WC run on Al1 Pt1 Ta1 (I4mm, no. 107) finished: average DOS within approximately ±0.2 eV of the Fermi level = 0.315 states/eV per atom, mean magnitude of the group velocity on the Fermi surface = 4.310 10⁵ m/s
BEEF-vdW run on S4 Sc3 (I4/mmm, no. 139), (100) biaxial strain, ε = -1.6% finished: average DOS within approximately ±0.2 eV of the Fermi level = 0.291 states/eV per atom, energy difference ΔE with respect to the unstrained lattice = 7.033 meV atom⁻¹, average in-plane stress (σ_xx + σ_yy)/2 (tensile > 0) = -3.572 GPa
r2SCAN run on Ge3Pb5 (P-43m) finished: average DOS within approximately ±0.2 eV of the Fermi level = 0.189 states/eV per atom
r2SCAN run on Al1 Au2 Ba1 Ca1 (I-4m2, no. 119) finished: average DOS within approximately ±0.2 eV of the Fermi level = 0.622 states/eV per atom, ħω_p (directional average) = 3.641 eV, basal-plane Drude plasma energy ħω_p = 3.958 eV, Drude ħω_p (c-axis component) = 2.908 eV, orientationally averaged ρλ figure of merit = 18.76 10⁻¹⁶ Ω m², (ρλ)_ab = 15.64 10⁻¹⁶ Ω m²
LDA run on In2 Ru1 (Fddd, no. 70), 3 GPa finished: average DOS within approximately ±0.2 eV of the Fermi level = 0.123 states/eV per atom
vdW-DF-cx run on Mn1 Ta1 Te4 (P2/m, no. 10) finished: average DOS within approximately ±0.2 eV of the Fermi level = 0.531 states/eV per atom, spin polarisation in the vicinity of the Fermi level = 22.21 %, highest spin magnetic moment among all atomic sites = 3.691 μ_B
r2SCAN run on Al1 N1 Ta1 (P4/nmm, no. 129) finished: average DOS within approximately ±0.2 eV of the Fermi level = 0.365 states/eV per atom
PBEsol run on Ga1 Mn1 O3 (P63/mmc, no. 194), in the NiGaO3 lattice finished: average DOS within approximately ±0.2 eV of the Fermi level = 0.267 states/eV per atom, spin polarisation in the vicinity of the Fermi level = 100 %, highest spin magnetic moment among all atomic sites = 3.529 μ_B
optB86b-vdW run on ScZrCuZn (P4mm), on the lattice of ScZrAuZn finished: average DOS within approximately ±0.2 eV of the Fermi level = 1.279 states/eV per atom, mean magnitude of the group velocity on the Fermi surface = 1.768 10⁵ m/s
LDA run on C3 Se1 Zn3 (P-6m2, no. 187) finished: average DOS within approximately ±0.2 eV of the Fermi level = 0.319 states/eV per atom
PBEsol run on LaPdZn2Si (I4mm) finished: average DOS within approximately ±0.2 eV of the Fermi level = 0.412 states/eV per atom, Hill shear modulus = 40.40 GPa, Young's modulus E in the Hill approximation = 106.8 GPa, elastic stiffness c11 = 163.0 GPa, elastic stiffness c12 = 46.97 GPa, elastic stiffness c13 = 83.82 GPa
HSE06 run on Sn1 Ti2 (I4/mmm, no. 139), [001], [100] shear strain component = +1.2% finished: average DOS within approximately ±0.2 eV of the Fermi level = 0.785 states/eV per atom, mean magnitude of the group velocity on the Fermi surface = 2.228 10⁵ m/s, energy difference ΔE with respect to the unstrained lattice = 0.737 meV atom⁻¹, shearing stress (τ) = 1.104 GPa
HSE12s run on As2 In3 (R-3m, no. 166), in the Sc3As2 lattice finished: average DOS within approximately ±0.2 eV of the Fermi level = 0.309 states/eV per atom
WC run on Cr1 Mn2 Pd1 (Fm-3m, no. 225) finished: average DOS within approximately ±0.2 eV of the Fermi level = 2.597 states/eV per atom, mean magnitude of the group velocity on the Fermi surface = 1.370 10⁵ m/s, spin polarisation in the vicinity of the Fermi level = 0.59 %, highest spin magnetic moment among all atomic sites = 3.483 μ_B
rSCAN run on Ge3 Si1 Sn4 (Pmm2, no. 25) finished: average DOS within approximately ±0.2 eV of the Fermi level = 0.069 states/eV per atom
PBEsol run on Sc1 Zn1 Zr1 (P4/nmm, no. 129) finished: average DOS within approximately ±0.2 eV of the Fermi level = 0.946 states/eV per atom, Hill shear modulus = 42.28 GPa, Young's modulus E in the Hill approximation = 108.8 GPa, elastic stiffness c11 = 131.5 GPa, elastic stiffness c12 = 53.29 GPa, elastic stiffness c13 = 71.67 GPa